Simulation summary

[DFT-PBEsol] hexagonal titanium diboride (P6/mmm), AlB2-type, (10-10)[-12-10] shear, other stress components relaxed (remark: the same calculation in r2SCAN missed its lab check): theoretical shear strength at the first true-stress peak = 69.5 GPa